Formula & Space group & Case & Functional & Remark & Result \\
\hline
monoclinic SnCuSbSe₃ & P2₁/m, No. 11 & (010) face, t_film = 4.0 Å & HSE06 & - & ionization potential 5.44 eV \\
tetragonal Ga₄CuIr₃Sr₂ & P4̄m2, No. 115 & - & optB88-vdW & - & D(E) averaged from about 0.4 eV below to about 0.4 eV above E_F 0.454 states/eV per atom \\
hexagonal CuPt₃Y₂ & P6₃/mmc, No. 194 & (101̄0) face, t_film = 14.1 Å & BEEF-vdW & doubtful: it includes the strain energy of another functional's geometry & surface energy 1.55 J m-2 \\
tetragonal CoNb₅ & P4/mmm, No. 123 & - & LDA & - & D(E) averaged from about 0.4 eV below to about 0.4 eV above E_F 1.131 states/eV per atom \\
YFBr₂ & - & neutral F-site vacancy in a sheet, 36 atoms/cell & AM05 & - & ionization potential 3.71 eV \\
rhombohedral Al₂Mo₃W₃ & R32, No. 155 & - & HISS & - & D(E) averaged from about 0.4 eV below to about 0.4 eV above E_F 0.308 states/eV per atom \\
BaSi & Pnma & (010) surface, 8.1 Å film & GGA-PBEsol & - & calculated band gap 0.00 eV \\
tetragonal Ni₂ZrSi₂ & I4/mmm, No. 139 & (100) face, t_film = 9.3 Å & GGA-PBEsol & - & D(E) averaged from about 0.2 eV below to about 0.2 eV above E_F 0.723 states/eV per atom \\
Ra2LaOsO6 & Fm-3m & neutral Ra vacancy, 30-atom cell & HISS & not the ground state & calculated highest occupied to lowest unoccupied eigenvalue gap 0.675 eV; net μ_spin per cell 7 μB; maximum site-projected spin moment 1.761 μB \\
hexagonal scandium monotelluride & P6₃/mmc, No. 194 & Br substitutional on Te (site 2 of 2), substitution level 1/16 & PET-MAD-S 1.6 (machine-learned potential) & - & substitution energy E_sub 0.53 eV \\
monoclinic Ga₃InS₄ & Cm, No. 8 & - & MACE-MPA-0+D3(BJ) (machine-learned potential) & - & G_Hill 22.86 GPa; Young's modulus E in the Hill approximation 55.55 GPa; maximum zone-centre vibrational frequency of the computational cell 347.8 cm⁻¹; ΔE_mix vs. R3̄m GaS and R3̄m InS 20.56 meV per atom; polycrystalline Poisson's ratio ν (Hill average) 0.215 \\
ScPdIn2 & C2/m & (110) surface, 4.5 Å film & r2SCAN+D3(BJ) & doubtful: it includes the strain energy of another functional's geometry & surface energy 1.28 J m-2 \\
Pt₂MnSe₆ & - & nanosheet & sX-LDA & doubtful: the k-mesh, or the interpolation on it, may be too coarse & calculated maximum gap around the Fermi energy 0.406 eV \\
tetragonal AuIr₃Ca₂Ge₄ & P4̄m2, No. 115 & neutral Au-on-Ge antisite (site 2 of 3), 30-atom cell, μ_i = μ_i(pure element) & MACE-MPA-0 (machine-learned potential) & - & energy of formation 1.25 eV \\
Cs2CuBrCl6 & I4/mmm & (100) surface, 7.5 Å film & LDA & - & calculated band gap 0.66 eV \\
hexagonal ZnAu₃ & P6̄m2, No. 187 & Cd substitutional on Zn, substitution level 1/9 & r2SCAN+D4+SOC & doubtful & D(E) averaged from about 0.4 eV below to about 0.4 eV above E_F 0.373 states/eV per atom \\
trigonal TlAgGeF₆ & P312, No. 149 & O substitutional on F, 16.7% O substitution & HSE12 & - & calculated highest occupied to lowest unoccupied eigenvalue gap 2.729 eV; net μ_spin per cell 1 μB; maximum site-projected spin moment 0.408 μB \\
Ag5ZnAs & P4/mmm & - & r2SCAN+SOC & - & V/N 18.2 Å³ per atom \\
monoclinic ZnHgS₂ & Cm, No. 8 & - & Stillinger-Weber (force field) & - & V/N 22.3 Å³ per atom \\
Na3NbS2Se2 & Fmm2 & neutral Nb-on-Na antisite (14-fold site), 32-atom cell & GGA-PBEsol & - & net μ_spin per cell 2 μB; maximum site-projected spin moment 0.704 μB \\
tetragonal Al₈Mn₄La & I4/mmm, No. 139 & neutral La interstitial, 26 atoms/cell & GGA-PBEsol & not the ground state & D(E) averaged from about 0.4 eV below to about 0.4 eV above E_F 0.729 states/eV per atom; spin polarization near the Fermi level -11.47 %; net μ_spin per cell 14.39 μB; maximum site-projected spin moment 2.066 μB \\
CrNiP & P-62m & neutral P vacancy (9-fold site), 27-atom cell, from the pure elements & GGA-PBEsol & doubtful & energy of formation 3.05 eV \\
tetragonal InAgMg₂Se₄ & I4̄2m, No. 121 & Au substitutional on Mg, 6.25% Au substitution & DD-r2SCANH & - & calculated maximum gap around the Fermi energy 1.303 eV; net μ_spin per cell 1 μB; maximum site-projected spin moment 0.245 μB \\
Cu2Al3 & P-3m1 & Rh substituting for Cu, 1 in 18 & M06-SX & - & D(E) averaged from about 0.4 eV below to about 0.4 eV above E_F 0.173 states/eV per atom \\